First-principles data

1. reaction HI* → H* + I* on Ir(111) precovered with 1.9 hfac per nm², 1.61 nm² cell, hfac: hexafluoroacetylacetonate: r²SCAN+rVV10//rev-vdW-DF2 (remark: the same calculation in rev-vdW-DF2 missed its lab check on clean surfaces' barriers; any barrier to entering the layer is left out; the saddle is mainly another motion than the bond's breaking) energy of the activated complex relative to the reactant in the gas phase -0.91 eV
2. reaction MoH2Cp2* → MoH2(Cp)* + (Cp)* on Mo(110) precovered with 11.4 NH per nm², 1.75 nm² cell: r²SCAN+rVV10//rev-vdW-DF2 (remark: the same calculation in rev-vdW-DF2 missed its lab check on clean surfaces' barriers) energy of the activated complex relative to the reactant in the gas phase 0.92 eV
3. loss of one I atom from adsorbed CH3CH2I to the Ru(0001) surface, leaving C2H5* and I*, at a CH2CHCHCH2 precoverage of 2.0 per nm², 1.02 nm² cell: RPBE//rev-vdW-DF2 (remark: the barrier may be too low, as DFT didn't follow the whole path; any barrier to entering the layer is left out) energy of the activated complex relative to the reactant in the gas phase 0.08 eV
4. elementary step CH3OH* → CH2OH* + H* on the Rh(111) surface precovered by 2.5 Me-amd nm⁻², 1.57 nm² cell, Me-amd: N,N'-dimethylacetamidinate: rev-vdW-DF2 (remark: this method missed its lab check on clean surfaces' barriers; any barrier to entering the layer is left out) energy of the activated complex relative to the reactant in the gas phase 0.08 eV